Computed values

According to rev-vdW-DF2//r2SCAN+rVV10, ZrCl4 adsorbate on the (101) surface of α-cristobalite SiO2 with a single silanol coverage of 4.9 per nm² (non-dissociative adsorption, θ = 0.61 nm⁻²) (remark: the same calculation in r2SCAN+rVV10 missed its lab check) has an E_slab+ads − E_slab − E_ads,free of -0.83 eV.
According to RPBE-D3//r2SCAN+rVV10, SF4/Si(100)-(2×1)-H (one H bonded to each dimer atom) (non-dissociative adsorption, θ = 0.85 nm⁻²) (remark: not checked against measurements; at best metastable, as a reacted form is lower in r2SCAN+rVV10) has an E_slab+ads − E_slab − E_ads,free of -0.20 eV.